First-principles data

r2SCAN gives Y3MgCu2AgIn2 (Amm2) a plasma energy of 3.64 eV, a Fermi-surface rms average of vF of 4.13 ×10⁵ m/s, a ρ·λ of 16.7 ×10⁻¹⁶ Ω m², a lowest plasma frequency ωp of 2.68 eV, a maximum Drude plasma frequency of 5.04 eV and a ρλ along the most favorable axis of 9.22 ×10⁻¹⁶ Ω m². r2SCAN predicts that RbK2PtO4 (I-4m2) has a me* (∥ ab) of 6.3 m_0 and a c-axis electron effective mass of 13 m_0. r2SCAN predicts that La2Pd6Sb (C2/m) has an elastic stiffness constant C11 of 154 GPa, an elastic stiffness constant C12 of 94.7 GPa, an elastic stiffness constant C13 of 94.2 GPa, an elastic stiffness constant C22 of 167 GPa, an elastic stiffness constant C23 of 102 GPa and an elastic stiffness constant C33 of 145 GPa. r2SCAN+rVV10 predicts that Ag2PbPdBr8 (P2/m) has a width of the hyperbolic region of 0.00 eV and a mean ε2 over 800–2500 nm (interband only, no Drude term) of 11. r2SCAN+rVV10 predicts that Gd2SiBr2 (P-3m1) has a net magnetic moment μ of 0.00 μB/atom. r2SCAN predicts that AgCuF3 (P21/c) has a B/G ratio of 4.45, a longitudinal acoustic velocity of 3.95 km s⁻¹, a speed of sound (transverse waves) of 1.64 km s⁻¹, a mean sound velocity vm of 1.86 km s⁻¹, a Debye temp. of 238 K and a κ_min of 0.74 W/(m·K). r2SCAN predicts that Sc6FeSb2 (P-62m) has a mean ε2 over 800–2500 nm (interband only, no Drude term) of 29. r2SCAN+rVV10 predicts that Cs3K2AgSb2 (R-3m) has a volume of 40.5 Å³/atom. r2SCAN gives ZrCo2Si2 (I4/mmm) a density of electronic states at εF of 0.41 per eV per atom. r2SCAN gives CsBaNpO4 (I4mm) a Np-site μ_spin magnitude (incl. SOC) of 1.62 μ_B and a net spin magnetisation including spin-orbit coupling of 1.91 μB per formula unit. r2SCAN+U+rVV10 predicts that nickel diselenite (C2/c) has a conduction-band effective mass of 1.50 m_0. r2SCAN gives EuAsO2Br (P21/m) a conduction-band effective mass of 0.94 m_0. r2SCAN predicts that La2Mg3Sn2 (C2/m) has a calculated SOC-corrected band gap of 0.00 eV. r2SCAN gives YPd4Au3 (Pmma) an Y 4d partial density of states at the Fermi level per eV per Y atom of 0.32, a Pd 4d partial density of states at the Fermi level per eV per Pd atom of 0.19 and an Au 5d partial density of states at the Fermi level per eV per Au atom of 0.089. r2SCAN+U predicts that WPO5 (P212121) has an electron DOS effective mass of 5.3 m_0, a 300 K effective density of conduction-band states NC of 3e+20 cm^-3, a separation between the lowest conduction band and the next one of the same spin of 0.00 eV, an energy offset to the CBM of the other spin channel of 0.18 eV, a mh of 1.6 m_0 and a DOS effective mass m*_DOS (holes) of 2.9 m_0. r2SCAN+U gives MnTi2O5 (Cmcm) a ∂Eg/∂p of -18.8 meV/GPa, a calculated band-gap deformation potential dE_g/d ln V of 3.35 eV, a calculated hydrostatic deformation potential of the lowest direct gap (dE/d ln V) of 3.33 eV, a log-log slope of magnetic moment versus volume of 0.08 and a K of 178 GPa. r2SCAN predicts that TaCu4Au5 (P4/mmm) has a shear modulus G of 39.8 GPa, a Young's modulus E of 111 GPa, a Poisson's ratio of 0.39, a D_calc of 15.6 g/cm3, a K of 166 GPa and a universal anisotropy index (5G_V/GR + KV/KR − 6) of 3.6. r2SCAN gives Co2Pt3Cu (P4/mmm) a log-log slope of magnetic moment versus volume of 0.30 and a K of 224 GPa. r2SCAN gives Sc6Te3Se2S (C2/m) a Sc–S nearest-neighbor distance of 2.48 angstrom, a Sc–Se nearest-neighbor distance of 2.76 angstrom and a Sc–Te nearest-neighbor distance of 2.92 angstrom. r2SCAN gives La2Pt4AuSi3 (P-4m2) a Pt–Si nearest-neighbor distance of 2.34 angstrom, a Pt–Au nearest-neighbor distance of 2.65 angstrom and a La–Pt nearest-neighbor distance of 3.21 angstrom. r2SCAN+rVV10 shifted to the HSE06 gap predicts that CsYGeS3 (P21/m) has a refractive index at 589 nm at 10° to the c axis of 2.35, a refractive index at 589 nm in a direction 32° from the a axis of 2.63 and a n (E ∥ b, λ = 589 nm) of 3.10. r2SCAN gives La8CoNiIr2 (Cmmm) an imaginary part of the interband dielectric function at 3 eV of 11 and an imaginary part of the interband dielectric function at 5 eV of 5.7. r2SCAN predicts that EuReN3 (C2/c) has an EFG Vzz (Re) of 11.1 ×10²¹ V/m², a η of the EFG at Re of 0.66, a Re NQCC (absolute value) of 520 MHz and a highest Re NQR frequency of 145 MHz. HSE06 gives C16H16O7 (Fdd2) a calculated VBM–CBM gap of 5.80 eV.